DFT results

According to r2SCAN, a boron–nitrogen divacancy ($\mathrm{V_{B}}$–$\mathrm{V_{N}}$) in c-BN (remark: v_B(-3) may not be converged; v_N can rearrange into a lower defect) has a pair binding energy (positive if bound) for $\mathrm{V_{B}}^{3-}$ + $\mathrm{V_{N}}^{1+}$ → ($\mathrm{V_{B}}$-$\mathrm{V_{N}}$)$^{2-}$ of 3.95 eV.
According to r2SCAN+rVV10, the (100) surface of CuGa2AsTe2 in I-4m2 (ending in CuGa2AsTe2 over CuGa2AsTe2, from the bulk band edges) has an electron affinity of 4.18 eV.
At the r2SCAN level, the (0001) surface of nickel manganese oxide (NiMn$_{2}$O$_{6}$) in P$\bar{3}$1m (a half-occupied layer of Ni termination above 3 O) shows a sphere-integrated magnetic moment of the topmost nickel atoms of 1.51 μB and a sphere-integrated magnetic moment of the topmost manganese atoms of 2.16 μB.
According to r2SCAN+rVV10 with HSE06 band edges, hydrogen at an interstitial site in Ag$_{2}$SnSe$_{2}$S in Cmc2$_{1}$ (growth conditions giving the lowest defect formation energy) has a formation energy (charge +1, Fermi level at VBM) of 0.67 eV, a formation energy (charge 0, Fermi level at VBM) of 1.48 eV and a formation energy (charge -1, Fermi level at VBM) of 2.30 eV.
At the r2SCAN level, Sn on In's site next to a vacancy of In in InGaZnO4 in P2/m (an ordered alloy) shows a metastable (1-/0) thermodynamic transition level above the valence band edge of 0.03 eV.
At the r2SCAN+rVV10 with HSE06 band edges level, P$_{2}$N$_{6}$H$_{10}$S in P2$_{1}$/c shows an n-type pinning energy below the conduction band minimum of 1.84 eV.
According to HSE06, beryllium on the copper site in Cu$_{2}$BeSiTe$_{4}$ in I$\bar{4}$2m has a (0/1+) thermodynamic transition level above the valence band edge of 0.79 eV and a (0/1+) thermodynamic transition level below the conduction band edge of 0.03 eV.
At the r2SCAN with HSE06 band edges level, a vacancy on the tin sublattice in thoreaulite (SnTa$_{2}$O$_{6}$) (growth conditions giving the lowest defect formation energy) (remark: further charges may be stable) shows a ΔH$_{f}$ (E$_{F}$ = E$_{VBM}$ + E$_{g}$/2) of 0.82 eV.
According to DD-RSH-CAM, tellurium on the aluminum site in Al$_{2}$TeSe$_{2}$ in I4$_{1}$md has a (1-/0) thermodynamic transition level above the valence band edge of 1.37 eV, a (1-/0) thermodynamic transition level below the conduction band edge of 2.41 eV, a (3-/1-) thermodynamic transition level above the valence band edge of 2.29 eV and a (3-/1-) thermodynamic transition level below the conduction band edge of 1.49 eV.
At the HSE06 level, the carbon–zinc complex ($\mathrm{C_{N}}$–$\mathrm{Zn_{Ga}}$) in gallium nitride (GaN) shows a pair binding energy (positive if bound) for $\mathrm{C_{N}}^{0}$ + $\mathrm{Zn_{Ga}}^{1-}$ → ($\mathrm{C_{N}}$-$\mathrm{Zn_{Ga}}$)$^{1-}$ of 0.46 eV and a pair binding energy (positive if bound) for $\mathrm{C_{N}}^{1-}$ + $\mathrm{Zn_{Ga}}^{1-}$ → ($\mathrm{C_{N}}$-$\mathrm{Zn_{Ga}}$)$^{2-}$ of -0.85 eV.
At the r2SCAN level, a neutral vacancy on the sulfur sublattice in α-V$_{3}$S (S-rich limit) shows an energy of formation with atoms fixed at their unrelaxed positions of 4.64 eV and a Δμ$_{tot}$ of 0.0 μB.
According to r2SCAN, a neutral vacancy on the copper sublattice in strontium copper oxide (Sr$_{3}$Cu$_{2}$O$_{5}$) in Immm (Cu-rich limit) has a formation energy E$_{f}$ of 1.77 eV.
According to r2SCAN with HSE06 band edges, a substitutional potassium impurity at the barium site in BaCa$_{2}$MgSi$_{2}$O$_{8}$ in P$\bar{3}$ (remark: further charges may be stable) has a (1-/0) thermodynamic transition level above the valence band edge of 1.43 eV and a (1-/0) thermodynamic transition level below the conduction band edge of 5.51 eV.
At the r2SCAN+rVV10 with HSE06 band edges level, a substitutional aluminum impurity at the silicon site in Ag$_{2}$CdSiTe$_{4}$ in I$\bar{4}$2m (growth conditions giving the lowest defect formation energy) shows a formation energy (charge 0, Fermi level at VBM) of 0.67 eV and a formation energy (charge -1, Fermi level at VBM) of 0.71 eV.
According to HSE06, Tm(OH)$_{2}$Cl in P2$_{1}$/m (remark: 4f levels left out) has a calculated 1L band gap of 5.78 eV.
According to r2SCAN, the (0001) surface of Ti-Sn compound Ti$_{5}$Sn$_{3}$ in P6$_{3}$/mcm (a half-occupied layer of Ti termination above Ti$_{3}$Sn$_{3}$) has an E$_{vac}$ − E$_{F}$ of 3.56 eV.